r2SCAN+rVV10 gives magnesium- and silicon-codoped wurtzite GaN, with 8.33% and 8.33% of cation sites occupied, respectively ((0001) film, ε$_{xx}$ = ε$_{yy}$ = 0%, single SQS cell (Ga$_{40}$Mg$_{4}$Si$_{4}$N$_{48}$), lowest unconstrained switching pathway found, 48 f.u. switched) (remark: not checked against measurements) a switching barrier of 107.5 meV per formula unit.
HSE06 on r2SCAN geometries gives an O atom (bonded to 1 In and 2 Ga; 3.94 Å from the defect) at an O vacancy (charge 0; the missing O was bonded to 2 In, 1 Ga and 1 Zn; nearest metals Zn at 1.4 Å, In at 1.8 Å, In at 2.3 Å, Ga at 2.7 Å and Ga at 3.8 Å) in a-InGaZnO (In:Ga:Zn = 2:3:1) (remark: such values missed their lab check; a learned potential made the glass) a quadrupole coupling C_Q of ¹⁷O of 5.56 MHz.
r2SCAN+rVV10 gives the reaction Al-O + NH3 → Al-NH2 + H-O of one molecule with one Al-O bond in amorphous Al3O3N (at one 1.86 Å bond picked as typical, with the attacked Al bonded to 5 O and 1 N, and the leaving O to 3 Al at angles of 129° and 140° to the bond) (remark: this method missed its lab check on reaction energies; a learned potential made the glass; other bonds change too; the search is unsure in glasses with a metal; includes a lasting rearrangement of the glass) a reaction energy (from the free gas and the empty glass, negative if favourable) of 2.41 eV.
r2SCAN+rVV10 gives one Kr atom in amorphous GeS2 (at one cell's bottleneck, centred 1.94 Å from the nearest atom of the undisturbed glass, closest contact Kr to S 3.22 Å) (remark: a learned potential made the glass) a length of the hop over the barrier of 4.8 Å, a largest net move of an atom of the glass in the hop over the barrier of 0.9 Å, a barrier of that single hop from its shallower side (at coarser settings) of 0.19 eV and a barrier of that single hop from its deeper side (at coarser settings) of 0.81 eV.
r2SCAN gives an O atom (bonded to 3 In; 3.80 Å from the defect) at interstitial H (charge +1; as a hydroxyl; nearest metals In at 2.6 Å, In at 2.7 Å, In at 2.8 Å, In at 2.9 Å and In at 3.0 Å) in In-Zn-O in the amorphous phase (In:Zn at. ratio 5:1) (remark: such values missed their lab check; a learned potential made the glass) a quadrupole coupling C_Q of ¹⁷O of 4.67 MHz and a field-gradient asymmetry η of 0.26.
RPBE//r2SCAN+rVV10 predicts that the etch step (*CH2)2(*O)SiF + HF(g) + H2O(g) → (*CH2)2SiF2 + *OH + H2O(g) (HF breaking the Si-O back bond, with H2O as the proton's relay; CH2 in place of two of the site's O neighbours) on α-cristobalite SiO$_{2}$(101) surface with 4.9 single silanols/nm² (1.63 nm² supercell) (remark: not checked against measurements; a better way to the gas may need less) has a desorption energy of the gaseous product of 0.29 eV.
G0W0 from r2SCAN + r2SCAN relaxation energies gives Ir substituting for Nb (Ir$_\text{Nb}$) in ferroelectric lithium niobate (remark: spin-orbit coupling matters here, and is left out; less sure for a partly filled d or f shell; the host's gap is unsure; not converged with the cell's size; not checked against measurements) a transition level above valence band (-1/-2) of 3.11 eV.
HISS gives a Si vacancy near the interface of SiO2 on Si(001) (model 3) (7.6 Å into the Si from interface 1, at a site bonded to 4 Si, Fermi level at the VBM of Si, against Si) (remark: one site in one model; not checked against measurements) a formation energy (charge +2) of 4.25 eV, a formation energy (charge +1) of 4.11 eV, a formation energy (charge 0) of 4.56 eV, a formation energy (charge -1) of 5.39 eV and a formation energy (charge -2) of 6.70 eV.
ωB97M-V//r2SCAN+rVV10 predicts that the ligand transfer F* + BCl3 → Cl* + BFCl2, which hands Cl to a top Hf atom (originally bonded to 6 F) on amorphous HfOF2 (1.39 nm² cell) (remark: not checked against measurements; one site of one small amorphous model) has an energy of the most strongly bound state found (relative to the separated reactants) of -1.40 eV and a reaction energy (from the most strongly bound state found to the separated products) of 1.04 eV.
HSE06 gives the Ca–Sc complex (Ca$_\text{Al}$–Sc$_\text{Al}$) in aluminum nitride (AlN) (charge +1, spin 1, about Cs symmetry, nucleus: Ca with 5 N at 2.18 to 2.75 Å, part of the defect, 2.22 Å from the atom with the most spin) (remark: the isotropic part lacks core polarization) an isotropic ⁴³Ca hyperfine coupling a of -24.8 MHz and an axial ⁴³Ca hyperfine coupling b (A∥ = a + 2b) of -3.63 MHz.
PBEsol gives the band of the O-H stretch of hydrogen-bonded OH bonded to two Al (the higher in wavenumber of 2 such; one mode per cell) at the reacting site before the step O-H* + O-HfCl3* → (O)2HfCl2* + HCl (earlier: HfCl4 binds at O-H and loses Cl as HCl) on hydroxylated α-Al$_{2}$O$_{3}$(0001) slab bearing 15.3 bridging OH per square nanometer of surface (1.4 nm² supercell) (remark: not checked against measurements) an infrared intensity (per cell, field normal to the surface) of 80 km/mol.
PBEsol (partly with r2SCAN force constants) + T-matrix and Boltzmann transport predicts that Y substituting for Ga (Y$_\text{Ga}$) in gallium antimonide (GaSb) (uncharged, Y shifted off its lattice site, akin to an interstitial next to a vacancy, 1E20 defects per cm³) (remark: the same calculation in r2SCAN missed its lab check; from a small supercell, whose images affect the defect strongly; the host's gap nearly or wholly closes in this functional) has a mean phonon-defect scattering rate (0.5 THz) of 0.47 ns⁻¹, a mean phonon-defect scattering rate (1 THz) of 51 ns⁻¹, a mean phonon-defect scattering rate (1.5 THz) of 86 ns⁻¹, a mean phonon-defect scattering rate (2 THz) of 130 ns⁻¹ and a mean phonon-defect scattering rate (3 THz) of 180 ns⁻¹.